| compound | space group | case | method | remark | result |
|---|---|---|---|---|---|
| RhCo5Ni2 | #59 | - | HSE06 | - | calculated bandgap energy 0.00 eV |
| D8m Mo5Si3 | - | point defect Al_Si (next to 8 Mo and 2 Si), 1 out of 18 | LDA | doubtful: it includes the strain energy of another functional's geometry | ΔE_sub 0.47 eV |
| MgCd2ZnSe4 | #156 | - | HSE06 | - | unit-cell parameter a 4.232 Å; lattice constant c 13.86 Å; crystallographic density Dx 4.869 g/cc; average distance from each atom to its closest neighbor 2.567 Å; shortest interatomic distance 2.470 Å |
| L10 AuCu | - | point defect Sn_Au, 1 out of 16 | PBEsol | - | electronic DOS in a window of about ±0.4 eV centered on the Fermi energy 0.292 states/eV per atom |
| HfSnGe2O8 | #12 | point defect V_O[0] (next to 2 Ge and 1 Sn), 36-atom supercell, elemental reference states | HSE06 | - | ΔEf 3.97 eV |
| Zr5Ga3 | P63/mcm | - | r²SCAN | - | electronic DOS in a window of about ±0.4 eV centered on the Fermi energy 0.870 states/eV per atom |
| Zr4Ru | #87 | - | r²SCAN+SOC | - | calculated bandgap energy 0.00 eV |
| ordered Mg0.5Zn0.5Te | #6 | - | PET-OMat-S+D3(BJ) (machine-learned potential) | - | formation enthalpy -0.58 eV atom⁻¹ |
| Pd2Cu2Sn(110) surface | #12 | 10.1-Å-thick slab | HSE06 | doubtful: it includes the strain energy of another functional's geometry | surface formation energy 1.38 J m-2 |
| TaNb4CN4 | #107 | point defect V_Nb[0] (site 1 of 4), periodic cell with 50 atoms | HSE06 | doubtful: the average over energy may be far from the value at the Fermi level itself, and can even change the other way | electronic DOS in a window of about ±0.4 eV centered on the Fermi energy 0.288 states/eV per atom |
| TiTa2Fe3 | #123 | point defect Cu_Fe (14-fold site), 1 out of 12 | PBEsol | - | ΔE_sub 0.91 eV |
| pyrochlore Y2Ir2O7 | - | point defect Sb_Ir, 1 out of 8 | r²SCAN | - | unit-cell parameter a 10.18 Å; avg. dopant–NN distance (6 neighbors) 1.987 Å; change in average atomic volume 0.756 % |